First-principles data

r²SCAN gives Ni3Ir2Zn (space group P-1) a nearest neighbours (Ni–Zn) of 2.51 Å and a nearest neighbours (Ni–Ir) of 2.53 Å.
r²SCAN predicts that Ba$_5$Re$_3$O$_{15}$F (space group P6$_3$cm) has a nearest neighbours (Re–O) of 1.74 Å, a nearest neighbours (Ba–O) of 2.71 Å and a nearest neighbours (Ba–F) of 2.77 Å.
r²SCAN predicts that La$_2$YSi$_2$ (space group P4/mbm) has a reflectance (450 nm) of 51 %, a reflectance (550 nm) of 51 %, a reflectance (633 nm) of 51 % and a reflectance (650 nm) of 51 %.
HSE06 predicts that MgZn$_2$Mn$_3$O$_8$ (space group P1) has a sizes of the largest moments within atomic spheres (Mn) of 3.34 μB.
r²SCAN gives LaPdGa$_3$ (space group I4mm) a states at the Fermi level per eV per atom of its element (La 5d) of 0.67, a states at the Fermi level per eV per atom of its element (La 4f) of 0.094, a states at the Fermi level per eV per atom of its element (Pd 4d) of 0.18, a states at the Fermi level per eV per atom of its element (Ga 4s) of 0.038 and a states at the Fermi level per eV per atom of its element (Ga 4p) of 0.30.
r²SCAN gives La$_2$NiPt$_3$As$_4$ (space group P$\bar{4}$m2) a states at the Fermi level per eV per atom of its element (La 5d) of 0.25, a states at the Fermi level per eV per atom of its element (La 4f) of 0.066, a states at the Fermi level per eV per atom of its element (Ni 3d) of 0.61, a states at the Fermi level per eV per atom of its element (Pt 5d) of 0.18, a states at the Fermi level per eV per atom of its element (As 4s) of 0.022 and a states at the Fermi level per eV per atom of its element (As 4p) of 0.21.
r²SCAN gives Y3ScS6 (space group P21/m) a mean Bader basin volume (Y) of 14.4 Å³, a mean Bader basin volume (Sc) of 10.3 Å³ and a mean Bader basin volume (S) of 28.1 Å³.
r²SCAN gives ScMnCo2C (space group P4/mmm) (remark: metallic, and in good metals electrons carry most of the heat) a bulk over shear modulus of 1.69, a longitudinal sound speed of 6.06 km/s, a transverse sound speed of 3.49 km/s, a mean sound speed of 3.88 km/s, a Debye temperature of 508 K and a minimum lattice thermal conductivity of 1.4 W/(m K).